* CdZn2S3 (space group No. 44): PET-MAD-S 1.6+D3(BJ) (machine-learned potential) V/N 21.0 Å^3/atom
* TiZr2S6 (space group No. 12): r²SCAN+D3(BJ) V/N 21.6 Å^3/atom
* Al3B2As4Sb (space group No. 160): r²SCAN a 3.837 angstrom, unit-cell parameter c 47.93 angstrom, mass density 4.272 g/cm3, mean NN distance 2.274 angstrom
* MoVC (space group Cmmm): GGA-PBEsol V/N 11.6 Å^3/atom
* ZrHfGe2Sb2 (space group P4mm): HSE D(E) averaged from about 0.2 eV below to about 0.2 eV above E_F 0.283 states/eV per atom
* HfTaNiSi3 (space group No. 38): MACE-MPA-0 (machine-learned potential) bulk modulus B 145 GPa
* Sr3SeO6 (space group No. 148): GGA-PBEsol bulk modulus B 112 GPa
* ZrAgGa2 (space group No. 123), under biaxial strain of +1.5% in the (001) plane: HSE V/N 17.9 Å^3/atom